First-principles data

When the band of the O-H stretch of weakly hydrogen-bonded OH bonded to Ga and In (one mode per cell) at the reacting site after the step O-H* + O-Si(SiCl3)Cl2* → (O)2Si(SiCl3)Cl* + HCl (earlier: Si2Cl6 binds at O-H and loses Cl as HCl; SiCl3 = trichlorosilyl) on amorphous InGaZnO4 with 6.9 OH per nm² (1.2 nm² cell) is calculated with r²SCAN+rVV10 (remark: not checked against measurements; one small patch, and a learned potential made the glass; the product may have lower forms), the IR intensity per cell with the field normal to the surface is 23 km/mol.
We ran DD-PBE0 on HSE06 geometries on zirconium at the aluminum position in aluminum nitride (charge 0, spin 1/2, about Cs symmetry, nucleus: Al with 4 N at 1.87 to 1.92 Å, 2.95 Å from the atom with the most spin, mean of 2 alike) (remark: the isotropic part lacks core polarization) and found that its ²⁷Al isotropic hyperfine coupling constant is 5.28 MHz and its axial part b of the aluminum-27 hyperfine interaction (A∥ = A_iso + 2b) is -0.58 MHz.